Calculated properties

compound	system	method	remark	result
an extra N atom in amorphous Ti37Al27C36	in one cell, at the most stable site, with nearby atoms Al 1.95, Ti 2.04, Ti 2.07, Ti 2.16, Ti 2.23, Ti 2.50 Å away, without zero-point energy	r2SCAN meta-GGA	not checked against measurements; the glass itself settled at a site, which makes this unsure; a learned potential made the glass	solution energy per atom at the most stable site relative to N2 gas -2.55 eV
an extra Cl atom in amorphous Ta4N5	in one cell, at the most stable site, with nearby atoms Ta 2.52, Ta 2.54, N 2.65, N 2.65, N 2.73, Ta 2.73, Ta 2.96, Ta 3.17, Ta 3.20 Å away, without zero-point energy	RPBE on rescaled r²SCAN geometries	not checked against measurements; the glass itself settled at a site, which makes this unsure; a most stable site has a host atom moved to another place, and a lower one may have been missed; a learned potential made the glass	solution energy per atom at the most stable site relative to Cl2 gas 0.02 eV
excess fluorine atom in a-Ru50Ta50	in one cell, at the most stable site, with nearby atoms Ta 2.09, Ta 2.20, Ta 2.30, Ta 2.42 Å away, without zero-point energy	RPBE on rescaled r²SCAN geometries	not checked against measurements; a learned potential made the glass	solution energy per atom at the most stable site relative to F2 gas -1.89 eV
excess hydrogen atom in a-TiN	in one cell, at the most stable site, with nearby atoms Ti 1.85, Ti 1.90, Ti 1.91 Å away, without zero-point energy	r2SCAN meta-GGA	not checked against measurements; a learned potential made the glass	solution energy per atom at the most stable site relative to H2 gas -0.69 eV
excess oxygen atom in a-Ta4N	mean over cells, without zero-point energy	PBEsol on rescaled r²SCAN geometries	not checked against measurements; a most stable site has a host atom moved to another place, and a lower one may have been missed; a learned potential made the glass	solution energy E_s per dissolved atom at the energetically preferred site, from O2 gas (spin S = 1) -4.17 eV
excess nitrogen atom in a-W2N	in one cell, at the most stable site, with nearby atoms W 2.09, W 2.09, W 2.09, W 2.14, W 2.19 Å away, without zero-point energy	RPBE on rescaled r²SCAN geometries	not checked against measurements; the glass itself settled at a site, which makes this unsure; a learned potential made the glass	solution energy per atom at the most stable site relative to N2 gas -0.82 eV
an extra F atom in amorphous WN	in one cell, at the most stable site, with nearby atoms W 2.15, W 2.15, W 2.26, N 2.39, N 2.41, N 2.41 Å away, without zero-point energy	r2SCAN meta-GGA	not checked against measurements; a learned potential made the glass	solution energy per atom at the most stable site relative to F2 gas -2.76 eV
excess oxygen atom in a-Ta50Si20N30	in one cell, at the most stable site, with nearby atoms Ta 2.04, Ta 2.13, Ta 2.22, Ta 2.43 Å away, without zero-point energy	RPBE on rescaled r²SCAN geometries	not checked against measurements; the glass itself settled at a site, which makes this unsure; a learned potential made the glass	solution energy E_s per dissolved atom at the energetically preferred site, from O2 gas (spin S = 1) -2.64 eV
an extra C atom in amorphous Ta2N	in one cell, at the most stable site, with nearby atoms Ta 2.24, Ta 2.28, Ta 2.31, Ta 2.37, Ta 2.40, Ta 2.41, Ta 2.54 Å away, without zero-point energy	RPBE on rescaled r²SCAN geometries	not checked against measurements; a learned potential made the glass	solution energy at the most stable site (per atom, from diamond) -0.98 eV
excess fluorine atom in a-TiSi	in one cell, at the most stable site, with nearby atoms Ti 2.05, Ti 2.15, Ti 2.16, Ti 2.24 Å away, without zero-point energy	PBEsol on rescaled r²SCAN geometries	not checked against measurements; a learned potential made the glass	solution energy per atom at the most stable site relative to F2 gas -3.00 eV
excess oxygen atom in a-Ir45Ta55	in one cell, at the most stable site, with nearby atoms Ta 2.05, Ta 2.07, Ta 2.08, Ta 2.10 Å away, without zero-point energy	PBEsol on rescaled r²SCAN geometries	not checked against measurements; a learned potential made the glass	solution energy E_s per dissolved atom at the energetically preferred site, from O2 gas (spin S = 1) -3.22 eV
excess oxygen atom in a-WN	in one cell, at the most stable site, with nearby atoms W 1.99, W 2.11, W 2.17, W 2.18 Å away, without zero-point energy	RPBE on rescaled r²SCAN geometries	not checked against measurements; a learned potential made the glass	solution energy E_s per dissolved atom at the energetically preferred site, from O2 gas (spin S = 1) -1.73 eV